Simulation summary

Y$_{2}$ScAlN$_{4}$ (C2/m); PET-OMat-S+D3(BJ) (machine-learned potential); B$_{0}$ 184 GPa
PuZn2 (P6/mmm); SevenNet-l3i5 (machine-learned potential) (remark: doubtful: it relaxed to a cell whose proportions differ from the given one's by over 8%); B$_{0}$ 96 GPa
ZnTi2Te4 (C2/m); PET-OMat-S (machine-learned potential); B$_{0}$ 44 GPa
Ca$_{2}$MoO$_{4}$ (I4/mmm); PET-MAD-S 1.6 (machine-learned potential); B$_{0}$ 153 GPa